Computed values

1. the gas-phase reaction GeMe3(OAc) → GeMe3 + OAc: ωB97M-V//PBE0-D3(BJ) (remark: not checked against measurements) bond dissociation enthalpy at 298 K 438.3 kJ mol⁻¹, Gibbs free energy of reaction at 298 K and 1 bar 383 kJ mol⁻¹, Gibbs free energy of reaction at 500 K and 1 bar 344 kJ mol⁻¹, Gibbs free energy of reaction at 700 K and 1 bar 305 kJ mol⁻¹
2. P adsorbed on free-standing single-layer 2H-MoSe$_{2}$: HSE06 (remark: the same atoms are lower as another defect; not checked against measurements) binding energy of the free neutral atom to the sheet (positive if bound) 0.23 eV
3. the gas-phase dissociative ionization e⁻ + SiMeCl2 → SiMeCl⁺ + Cl + 2 e⁻: ωB97M-V//ωB97X-D3(BJ) (remark: not checked against measurements) thermodynamic energy threshold E$_{thr}$ at 0 K 11.81 eV
4. amorphous InGaZnO$_{4}$ generated with a cooling rate of 270 K/ps, Zn atom (bonded to 4 O at 1.94 to 2.02 Å), defect-free, melt-quenched sample 6: r2SCAN (remark: such values missed their lab check; a learned potential made the glass; the sign means little, as η is near 1) ⁶⁷Zn C_Q -18.3 MHz, η (EFG) 0.92
5. RuO$_{4}$/(2×2)-O/Ir(111) with a quarter monolayer of fcc-site O, undissociated, 0.98 molecules/nm²: rev-vdW-DF2 (remark: a bond of the surface opens) shortest bond from adsorbate O to surface Ir 1.97 angstrom
6. a-Ga-Zn-O (cation ratio Ga:Zn = 1:5), Zn atom (with a share of the trapped electrons; neighbours O at 2.00, 2.00 and 2.18 Å; nearest metal Zn at 2.41 Å; 2.6 Å from the defect) at interstitial H (charge -1; as a hydroxyl; nearest metals Zn at 2.5 Å, Zn at 2.5 Å, Zn at 2.6 Å, Zn at 2.6 Å and Zn at 3.1 Å): HSE06 on r²SCAN geometries (remark: such values missed their lab check; a learned potential made the glass; metals trap two of the electrons, and in HSE06 such forms are almost never as stable as charge +1; includes a lasting rearrangement of the glass) ⁶⁷Zn C_Q 20.3 MHz, η (EFG) 0.40
7. bcc Mo symmetric tilt Σ9 (114)/[1$\bar{1}$0] GB with Al solute, one impurity atom per 0.84 nm²: PBEsol (remark: the same calculation in r2SCAN missed its lab check) E$_{seg}$,min (from a bulk Mo substitutional site, negative if bound) -0.37 eV
8. free pair of neutral nickel and rubidium atoms, lowest-energy state found, with respect to the isolated atoms: scalar-relativistic MP2 (remark: not checked against measurements; far from CCSD(T), as second order isn't enough) interaction potential at an internuclear distance of 1.4 Å 13.12 eV, interaction potential at an internuclear distance of 1.5 Å 6.935 eV, interaction potential at an internuclear distance of 1.6 Å 3.493 eV
9. one Au atom on free-standing monolayer 1H-MoS2 with Nb in place of one Mo: r²SCAN+rVV10 (remark: not checked against measurements) ΔE‡ for passage through the sheet, relative to the landing site 6.16 eV
10. gas-phase dissociative ionization e⁻ + n-C4F9 → 1-C4F8 + F⁺ + 2 e⁻, parent molecule: nonafluorobutyl radical: ωB97M-V//ωB97X-D3(BJ) (remark: not checked against measurements) thermodynamic energy threshold E$_{thr}$ at 0 K 19.86 eV
11. clean Pd(111), surface Pd atom (bonded to 9 Pd, and to O of the adsorbate; 0.1 Å above the adsorbate-free surface's top heavy atom) beside the adsorbed product of the step MoO2Cl2 → MoO2Cl* + Cl*, adsorbate coverage of 0.95 per nm²: PBEsol ΔSCF on r²SCAN+rVV10 geometries (remark: its lab check passed, but had no case like this; the product may have lower forms) Fermi-referenced Pd 3d5/2 XPS binding energy calibrated to a single measured peak 335.03 eV, binding energy offset of the palladium 3d5/2 photoemission peak from the substrate's own peak -0.05 eV
12. amorphous Al$_{2}$O$_{3}$ surface with an OH density of 7.2 nm⁻², MoO2Cl2 adsorbed on a full inhibitor layer of 1-octanethiol (bound by OctSH + OH* → C8H17S* + H2O; 4.5 per nm²), less one molecule per cell,, simulation cell cross-section 1.11 nm²: transition-state theory on HSE06-D3(BJ)//r²SCAN+rVV10 (remark: not checked against measurements; one patch of a glass that a learned potential made; the slab has a lower form; with estimated vibrations) Arrhenius activation energy for molecular desorption (400 °C) 1.18 eV, log10 of the rate constant for non-dissociative desorption in s⁻¹ at 250 °C 5.9, log10 of the rate constant for non-dissociative desorption in s⁻¹ at 400 °C 8.4, log10 of the rate constant for non-dissociative desorption in s⁻¹ at 550 °C 10.0